Simulation summary

orthorhombic NiPtSi2 (space group Pmc21) | optB88-vdW | calculated VBM–CBM gap: 0.00 eV
Zn2MgS3, (010) thin film, film thickness ~12 Å, {110}-oriented with respect to the parent cubic axes, Te in place of the outermost S | PBE0@PBE | electron affinity χ: 2.62 eV
monoclinic ScLuLa2O6 (space group Pm) | MACE-MPA-0 (machine-learned potential) (remark: doubtful: the cell and its end members may not have kept one structure) | formation energy referenced to the P21/m phases of LaLuO3 and LaScO3: 5.201 meV/atom
triclinic Zr2TiHfO8 (space group P-1) | MACE-MPA-0 (machine-learned potential) (remark: doubtful: the cell and its end members may not have kept one structure) | formation energy referenced to the P21/c phases of HfZrO4 and TiZrO4: 8.732 meV/atom
monoclinic MoWS2Se2 (space group Cm), two-dimensional (2D) nanosheet, 1 monolayer | PBE+D3(BJ) | electron affinity χ: 3.75 eV
B4 magnesium oxide | HSE06 hybrid DFT | calculated VBM–CBM gap: 5.11 eV; vs expt.: MgO (Fm-3m): band gap = 7.7 eV (direct, optical)
(010)-oriented monoclinic InAl3N4 surface (space group Cm), 8.0 Å slab | vdW-DF-cx | calculated VBM–CBM gap: 1.62 eV
α-platinum dioxide (space group P-3m1), two-dimensional (2D) nanosheet, 2L | rev-vdW-DF2 | hole effective mass (harmonic mean over directions): 2.132 m_0
NiAgCu2 (space group I-4m2) | r²SCAN+rVV10 | density of states within about 0.2 eV of the Fermi energy: 0.450 states/eV per atom | Fermi velocity averaged over the Fermi surface: 6.011 10⁵ m/s
(11-20)-oriented trigonal NiPtCo surface (space group P3m1), 6.6 Å slab | SevenNet-l3i5 (machine-learned potential) | surface energy: 1.93 J/m^2
In2Ga2Se3Te (space group P3m1), Cd substituting for Ga (next to 1 In and 3 Se), 1 in 8 | vdW-DF-cx (remark: doubtful: it includes the strain energy of another functional's geometry) | energy of substitution: 0.43 eV
(0001)-oriented ilmenite nickel titanate surface (space group R-3), 4.5 Å slab | GGA-PBEsol (remark: not the ground state) | surface energy: 1.95 J/m^2
BaTiTe2H2 (space group Pmm2), neutral H vacancy (1-fold site), under +0.75% of biaxial strain in the (100) plane (on the ordered crystal's own axes), 24-atom cell | DFT-LDA | total spin magnetic moment of the cell: 0.999 μ_B | largest single-site spin moment (m_max): 0.473 μ_B
orthorhombic IrRhO4 (space group Cmmm) | MACE-MPA-0 (machine-learned potential) | cell volume per atom: 11.0 Å^3/atom
In2PSb (space group P3m1) | GGA-PBEsol | cell volume per atom: 29.8 Å^3/atom
La2Pd4As3P (space group Amm2) | GGA-PBE (remark: doubtful: it includes the strain energy of another functional's geometry) | E_f: -0.91 eV per atom
Hg3S2Te (space group C2), Se substituting for S, 1 in 8 | PBE+D3(BJ) | energy of substitution: 0.08 eV
tetragonal CoMnTi2 (space group P4/mmm) | GGA-PBEsol | density of states within about 0.2 eV of the Fermi energy: 0.475 states/eV per atom | Fermi velocity averaged over the Fermi surface: 2.593 10⁵ m/s | Voigt–Reuss–Hill shear modulus: 82.12 GPa | isotropic Young's modulus in the Voigt–Reuss–Hill (VRH) scheme: 216.6 GPa | elastic modulus C11: 362.6 GPa | elastic modulus C12: 128.1 GPa
hexagonal Mg7Li (space group P-6m2), +0.5% biaxial strain in the (0001) plane | GGA-PBEsol | density of states within about 0.4 eV of the Fermi energy: 0.398 states/eV per atom
orthorhombic AgNiY2Mg (space group Cmmm) | GGA-PBEsol | cell volume per atom: 21.5 Å^3/atom
(001)-oriented tetragonal NiTiSi surface (space group P4/nmm), 12.4 Å slab | GGA-PBE | WF: 3.46 eV
ZrSnS2Se2 (space group Pm) | PBE+D3(BJ) | cell volume per atom: 24.0 Å^3/atom
(11-20)-oriented rhombohedral Al2Tl2AuCo surface (space group R-3m), 4.2 Å slab | GGA-PBEsol (remark: doubtful: it includes the strain energy of another functional's geometry) | surface energy: 1.08 J/m^2
In2AlGa3As6 (space group C2) | PET-MAD-S 1.6 (machine-learned potential) | highest zone-center phonon frequency of the computed cell: 342.4 1/cm | formation energy referenced to the I-4m2 phases of InGa2As3 and InAl2As3: 0.979 meV/atom